First-principles data

At the HSE level, orthorhombic CsKS2 (Imm2) (on the lattice of CsRbS2) shows an average nearest-neighbor distance of 2.739 Å and a K-site bond length averaged over the 6 nearest neighbours of 3.421 Å.